{"compound": "N on C's site with added H near the interface of SiO2 on 4H-SiC(11-20)", "system": "2.4 Å deep in the 4H-SiC, measured from interface 1", "method": "TASK", "remark": "one site in one model; shallow levels aren't counted; the passivant doesn't stay bonded at the defect", "stable charge across the gap of 4H-SiC [e]": 0.00}